DFT results

formula & space group & case & method & remark & log10 permeability in atoms/(m·s) at 100 °C & log10 permeability in atoms/(m·s) at 400 °C & log10 permeability in atoms/(m·s) at 800 °C \\
\hline
intermetallic Ni2Al3 & P-3m1 & Br_i migration, Br on the Ni site with that Ni atom displaced, fastest direction, in the (001) plane, 1 bar Br2, dilute limit, no compound formation & r²SCAN+rVV10 + harmonic transition-state theory on rescaled r²SCAN geometries and vibrations & not checked against measurements; the lowest interstitial has a host atom off its site, which may take a high barrier to reach; one saddle of the network is mostly a move of host atoms, with an assumed prefactor; reaching this path from the most stable site may cost more & -39.3 & -14.0 & -2.2 \\
titanium monocarbide & Fm-3m & Cl_i migration, resting configuration: Cl substitutes for C and expels it, in Cl2 gas at 1 bar, ideal dilute solution without compound formation & PBEsol + harmonic transition-state theory on rescaled r²SCAN geometries and vibrations & not checked against measurements; the lowest interstitial has a host atom off its site, which may take a high barrier to reach; the small cell strains the saddle, raising its energy; a lower path may have been missed & -102.2 & -48.2 & -23.1 \\
hafnium mononitride & Fm-3m & Cl_i migration, lowest-energy state has Cl occupying a N site with that N displaced, partial pressures of HCl and H2 both 1 bar, assuming dilute solution and no compound & PBEsol + harmonic transition-state theory on rescaled r²SCAN geometries and vibrations & not checked against measurements; the small cell strains the interstitial, raising its energy; the small cell strains the saddle, raising its energy & -123.2 & -60.7 & -31.7 \\
Ta2C & P-3m1 & N migration by the interstitial mechanism, in the fastest direction, within the (001) plane, under 1 bar each of NH3 and H2, as if the solution stayed dilute and no compound formed & r²SCAN+rVV10 + harmonic transition-state theory on rescaled r²SCAN geometries and vibrations & not checked against measurements; one saddle of the network is mostly a move of host atoms, with an assumed prefactor; beyond the dilute limit, so only a formal value & -2.8 & 8.9 & 14.5 \\
pentatitanium trisilicide & P6_3/mcm & S_i migration, fastest direction: [001], at 1 bar H2S and 1 bar H2, dilute limit, compound formation neglected & PBEsol + harmonic transition-state theory on rescaled r²SCAN geometries and vibrations & not checked against measurements; a lower path may have been missed; beyond the dilute limit, so only a formal value & 16.1 & 17.4 & 18.0 \\
tungsten disilicide & I4/mmm & Cl_i migration, fastest direction, in the (001) plane, at 1 bar Cl2, assuming a dilute solution and no compound formation & RPBE + harmonic transition-state theory on rescaled r²SCAN geometries and vibrations & not checked against measurements & -120.3 & -58.8 & -30.2 \\
titanium aluminum nitride (Ti2AlN) & P6_3/mmc & O_i migration, direction of maximum diffusivity, lying in (001), in 1 bar H2O + 1 bar H2, extrapolated from the dilute limit ignoring compound formation & PBEsol + harmonic transition-state theory on rescaled r²SCAN geometries and vibrations & not checked against measurements; one saddle of the network is mostly a move of host atoms, with an assumed prefactor; beyond the dilute limit, so only a formal value & 14.1 & 16.9 & 18.4 \\
titanium disilicide & Fddd & Ar_i migration, at rest Ar takes a site of Si and pushes that atom out, with a the shortest axis and c the longest, in the fastest direction, along [001], under 1 bar of Ar, as if the solution stayed dilute and no compound formed & r²SCAN + harmonic transition-state theory & not checked against measurements; the small cell strains the interstitial, raising its energy; the small cell strains the saddle, raising its energy; one saddle of the network is mostly a move of host atoms, with an assumed prefactor; an unconverged hop may be higher; a lower path may have been missed & -113.3 & -56.2 & -29.8 \\
purple gold & Fm-3m & S_i migration, lowest-energy state has S occupying an Au site with that Au displaced, partial pressures of H2S and H2 both 1 bar, assuming dilute solution and no compound & PBEsol + harmonic transition-state theory on rescaled r²SCAN geometries and vibrations & not checked against measurements; the lowest interstitial has a host atom off its site, which may take a high barrier to reach; in the undisturbed crystal it would dissolve less, bind to vacancies more strongly and perhaps move faster & -12.5 & 2.5 & 9.6 \\
intermetallic Ru2Al3 & I4/mmm & Br_i migration, fastest direction, in the (001) plane, at 1 bar Br2, assuming a dilute solution and no compound formation & r²SCAN + harmonic transition-state theory & not checked against measurements; the small cell strains the interstitial, raising its energy; the small cell strains the saddle, raising its energy; reaching this path from the most stable site may cost more & -97.4 & -46.3 & -22.6 \\